DFT results

Task: estimate the a learned potential, at 300 K with vibrations, on a structure that the potential relaxed and DFT didn't result for LaMgRh₂ (space group Fm3̄m).
Answer: V(300 K) from an ML potential including phonons 18.90 A^3/atom

Task: estimate the PBE result for Li₄TlSe (space group Cmcm).
Answer: atomic volume 19 A^3/atom

Task: estimate the r2SCAN result for BaCdIn₂Pb (space group I4mm).
Answer: net magnetization 0.0 μ_B/atom

Task: estimate the HSE06 result for Sb(OH)₂Br (space group Fmm2).
Answer: computed VBM–CBM gap 3.3 eV